Calculations on thermal ALD of Mo on Mo(110) from Mo(C6H6)(CO)3, then CH3CH2OH (doses: 10 Pa for 2 s then 100 Pa for 10 s, with 5 s purges) with a mean-field microkinetic model on rev-vdW-DF2 (worse than guessing on published processes) (remark: this model missed its lab check; the model has no sink for the precursor's carbon, so any that stays limits growth; no growth of Mo, with solid C favoured; that may be false, as this functional puts deposition too far uphill; the precursor alone deposits more if its residues can form a compound) yield a net growth per cycle (GPC) of Mo at 400 °C of 0.00 atoms/nm².